DFT results

compound; symmetry; system; functional; remark; result
Li2TaPO6; #146; -; CHGNet 0.3.0+D3(BJ) (machine-learned potential); without LO-TO splitting; maximum zone-center phonon frequency (no LO-TO splitting) 815 1/cm
TaMo3S8; #25; -1.6% [001] uniaxial strain; GFN1-xTB (tight binding); doubtful: it relaxed to a cell whose proportions differ from the given one's by over 8%; V/N 17.2 Å^3/atom